Computed values

At the DFT-r2SCAN level, Nb<sub>6</sub>VPt (Pm-3) shows a 4d-projected local density of states at the Fermi level per eV per niobium atom of 0.90, a 3d-projected local density of states at the Fermi level per eV per vanadium atom of 1.21 and a 5d-projected local density of states at the Fermi level per eV per platinum atom of 0.32.
According to DFT-r2SCAN, Sc<sub>2</sub>MgNi<sub>3</sub> (P4/mmm) has a 3d-projected local density of states at the Fermi level per eV per scandium atom of 0.50 and a 3d-projected local density of states at the Fermi level per eV per nickel atom of 0.47.
According to r2SCAN+U, Pu<sub>2</sub>HCl<sub>3</sub> (C2/m) has a 6d-projected local density of states at the Fermi level per eV per plutonium atom of 0.26, a 5f-projected local density of states at the Fermi level per eV per plutonium atom of 1.81, a 1s-projected local density of states at the Fermi level per eV per hydrogen atom of 0.007 and a 3p-projected local density of states at the Fermi level per eV per chlorine atom of 0.031.
According to DFT-r2SCAN, La3Ni3Ru (C2/m) has a 5d-projected local density of states at the Fermi level per eV per lanthanum atom of 0.66, a 4f-projected local density of states at the Fermi level per eV per lanthanum atom of 0.064, a 3d-projected local density of states at the Fermi level per eV per nickel atom of 0.45 and a 4d-projected local density of states at the Fermi level per eV per ruthenium atom of 0.90.
According to r2SCAN+rVV10, Pt<sub>3</sub>Bi<sub>5</sub>Te (P2/m) has a 5d-projected local density of states at the Fermi level per eV per platinum atom of 0.30, a 6s-projected local density of states at the Fermi level per eV per bismuth atom of 0.059, a 6p-projected local density of states at the Fermi level per eV per bismuth atom of 0.36, a 5s-projected local density of states at the Fermi level per eV per tellurium atom of 0.039 and a 5p-projected local density of states at the Fermi level per eV per tellurium atom of 0.33.
According to r2SCAN+rVV10, Cs<sub>2</sub>InSbI<sub>6</sub> (R-3) has a 5s-projected local density of states at the Fermi level per eV per indium atom of 0.00, a 5p-projected local density of states at the Fermi level per eV per indium atom of 0.011, a 5s-projected local density of states at the Fermi level per eV per antimony atom of 0.00, a 5p-projected local density of states at the Fermi level per eV per antimony atom of 0.019 and a 5p-projected local density of states at the Fermi level per eV per iodine atom of 0.001.
At the DFT-r2SCAN level, Sr<sub>2</sub>CuAu<sub>6</sub>Al (C2/m) shows a 4d-projected local density of states at the Fermi level per eV per strontium atom of 0.40, a 3d-projected local density of states at the Fermi level per eV per copper atom of 0.11, a 5d-projected local density of states at the Fermi level per eV per gold atom of 0.086 and a 3p-projected local density of states at the Fermi level per eV per aluminum atom of 0.51.
According to DFT-r2SCAN, CaMg<sub>3</sub>Ag<sub>2</sub> (P6/mmm) has a 3d-projected local density of states at the Fermi level per eV per calcium atom of 0.55 and a 4d-projected local density of states at the Fermi level per eV per silver atom of 0.023.
According to DFT-r2SCAN, Pr2ReC2 (Pnma) has a 5d-projected local density of states at the Fermi level per eV per praseodymium atom of 0.48, a 5d-projected local density of states at the Fermi level per eV per rhenium atom of 0.48 and a 2p-projected local density of states at the Fermi level per eV per carbon atom of 0.12.
At the DFT-r2SCAN level, Mg<sub>3</sub>Pd<sub>12</sub>Al (P4/mmm) shows a 4d-projected local density of states at the Fermi level per eV per palladium atom of 0.97 and a 3p-projected local density of states at the Fermi level per eV per aluminum atom of 0.17.
At the DFT-r2SCAN level, Pt<sub>12</sub>ZnIn<sub>3</sub> (P4/mmm) shows a 5d-projected local density of states at the Fermi level per eV per platinum atom of 0.91, a 3d-projected local density of states at the Fermi level per eV per zinc atom of 0.014, a 5s-projected local density of states at the Fermi level per eV per indium atom of 0.16 and a 5p-projected local density of states at the Fermi level per eV per indium atom of 0.11.
According to DFT-r2SCAN, Nd<sub>3</sub>Ni<sub>13</sub>B<sub>2</sub> (P6/mmm) has a 5d-projected local density of states at the Fermi level per eV per neodymium atom of 0.29, a 3d-projected local density of states at the Fermi level per eV per nickel atom of 0.51 and a 2p-projected local density of states at the Fermi level per eV per boron atom of 0.18.